SnZnTlBr5 in C2/c, No. 15, 119Sn Mössbauer parameters / r²SCAN+rVV10 / δ(Sn) relative to CaSnO3 or SnO2: 4.23 mm/s / quadrupole splitting (QS) at the Sn site: 0.75 mm/s / electric field gradient V_zz at Sn: -8.99 ×10²¹ V/m² / tin electric field gradient (EFG) asymmetry parameter: 0.14
In4SnSe7 in Pc, 119Sn Mössbauer spectrum / r²SCAN+rVV10 / δ(Sn) relative to CaSnO3 or SnO2: 3.43 mm/s / quadrupole splitting (QS) at the Sn site: 1.10 mm/s / electric field gradient V_zz at Sn: -12.7 ×10²¹ V/m² / tin electric field gradient (EFG) asymmetry parameter: 0.50
SnAlPt2Sr in P4/nmm, No. 129, 119Sn Mössbauer parameters / r2SCAN / δ(Sn) relative to CaSnO3 or SnO2: 1.70 mm/s / quadrupole splitting (QS) at the Sn site: 0.15 mm/s / electric field gradient V_zz at Sn: -1.83 ×10²¹ V/m² / tin electric field gradient (EFG) asymmetry parameter: 0.00
SnMg14Ca in Amm2, No. 38, 119Sn Mössbauer parameters / r2SCAN / δ(Sn) relative to CaSnO3 or SnO2: 2.19 mm/s / quadrupole splitting (QS) at the Sn site: 1.38 mm/s / electric field gradient V_zz at Sn: -16.3 ×10²¹ V/m² / tin electric field gradient (EFG) asymmetry parameter: 0.38